Simulation summary

With HISS, we obtain for Se on Si's site near the interface of SiO2 on Si(001) (3.7 Å into the Si from interface 1) (remark: one site in one model; the same calculation in HSE06 missed its lab check) an E_t − E_v (+2/+1), Si of 0.50 eV and an E_t − E_v (+1/0), Si of 1.30 eV.
With r2SCAN+rVV10 on rev-vdW-DF2 geometries, we obtain for an ordered monolayer of the amine C10H6F17N (R-NH2 → RNH2*, R = 1H,1H,2H,2H-perfluorodecyl) on clean monoclinic ZrO₂(001) (2.48 molecules per nm², 2 per cell) (remark: this kind of calculation missed its lab check; such changes were mostly too negative; the surface may rebuild to a lower form; includes a rearrangement of the surface) a work function change upon coating (vacuum level shift, no band bending) of -0.78 eV.